Computed values

compound & symmetry & case & method & remark & result \\
\hline
Cs$_{3}$ZnH$_{5}$ & I4/mcm & self-trapped hole & DFT-r2SCAN & no self-trapped carrier was found & energy gain of the trapped state over the delocalized state 0.00 eV \\
Pb5Zr4TiO15 & Cm & self-trapped electron & DFT-r2SCAN & - & energy gain of the trapped state over the delocalized state 0.76 eV; energy level below the conduction band minimum 1.81 eV; lattice deformation energy 1.05 eV; hopping activation energy E$_{a}$ 0.18 eV \\
corundum-type Mg$_{4}$Nb$_{2}$O$_{9}$ & - & self-trapped hole & DFT-r2SCAN & - & energy gain of the trapped state over the delocalized state 0.83 eV; height of the level above the top of the valence band 2.19 eV; lattice deformation energy 1.36 eV; hopping activation energy E$_{a}$ 0.27 eV \\
Ca$_{5}$Ge$_{3}$O$_{11}$ & P$\bar{1}$ & self-trapped hole & DFT-r2SCAN & - & energy gain of the trapped state over the delocalized state 1.06 eV; height of the level above the top of the valence band 2.72 eV; lattice deformation energy 1.66 eV; hopping activation energy E$_{a}$ 0.52 eV \\